DFT results

Sc<sub>3</sub>GeTe<sub>2</sub>(001) surface (Fddd), 12.0 Å slab
functional: HSE06 hybrid DFT
density of states within about 0.2 eV of the Fermi level: 0.488 states/eV per atom

Ag<sub>2</sub>SiS<sub>3</sub> (Cmc2<sub>1</sub>), tin at the silicon position, 1 out of 6
functional: DFT-LDA
remark: doubtful: it includes the strain energy of another functional's geometry
substitution energy: 1.0 eV

Ti2GaC MAX phase (P63/mmc), Sb substituting for Ga, 1 in 8
functional: r2SCAN meta-GGA
lattice constant a: 3.082 Å
lattice constant c: 13.36 Å
mean distance from the doped site to its 12 nearest neighbours: 2.972 Å
change in volume per atom: 0.913 %

Ag<sub>7</sub>Cu intermetallic (I4/mmm), neutral copper on the silver site (next to 8 Ag and 4 Cu), supercell size: 32 atoms, chemical potential limit: Ag-rich
functional: r2SCAN meta-GGA
defect formation energy: -0.1 eV

Zr<sub>3</sub>S<sub>2</sub>Se<sub>3</sub>Te (Cm), sheet, 1 monolayer
functional: rVV10
remark: doubtful: the gap is so narrow that the bands may be crossed or inverted
calculated smallest direct gap: 0.191 eV

Ba<sub>2</sub>PdAu<sub>3</sub>Ga<sub>4</sub> intermetallic (P-4m2), neutral vacancy on the gallium sublattice (site 1 of 3), 30-site supercell
functional: HSE12
density of states within about 0.4 eV of the Fermi level: 0.450 states/eV per atom

LiTiRhPb intermetallic (F-43m)
functional: EV93
median energy of the optical transitions: 2.379 eV

V3Cu (Cmmm)
functional: HSE06 hybrid DFT
calculated band gap: 0.0 eV